Simulation summary

Compound & System & Method & Remark & Energy relative to bulk rutile (P42/mnm) [meV per cation] \\
\hline
8-cation-layer rutile (P42/mnm) TiO2(110) slab in vacuum & without adsorbed species & r2SCAN+rVV10 & not checked against measurements; these methods wrongly put other TiO2 phases below rutile & 132.3 \\